Computed values

With rev-vdW-DF2, we obtain for Ir-for-Pd substitution in suspended single-layer penta-PdS2 a stable charge state at midgap Fermi level of 0.00 e.
Calculations on interstitial vanadium inside the layer in free-standing monolayer 2H-MoS2 with rev-vdW-DF2 yield a stable charge state at midgap Fermi level of 0.00 e.
Calculations on Cr_Se in free-standing monolayer 2H-WSe2 with rev-vdW-DF2 yield a stable charge state at midgap Fermi level of 0.00 e.
Calculations on Se_ad on free-standing puckered single-layer GeSe with dielectric-dependent range-separated hybrid r²SCAN (remark: a charge is only barely stable) yield a stable charge state at midgap Fermi level of 0.00 e, a stable charge state, max. of 1 e and a minimum stable defect charge q_min of -2 e.